Formula; Space group; Functional; V_avg (vs. Li, lower cutoff 0.05 V) [V]; Li storage capacity down to 0.05 V [mAh/g]; Relative volume change upon reaction with lithium down to 0.05 V [%]
Nb3S4; P63/m; r2SCAN+rVV10; 1.12; 527; 75